Simulation summary

[RPBE at r²SCAN's lattice] diamond cubic Si, V_{Si}–H_{i} complex, charge 0, Cs symmetry: bond length H-Si (at the defect, 64-site cell, one k-point) = 1.503 Å
[r2SCAN meta-GGA] 4H-SiC, S_{C}–H_{i} complex, 4H polytype, charge +1, Cs symmetry: bond length H-Si (the shortest at the defect) = 1.502 Å, net spin moment = 0 μB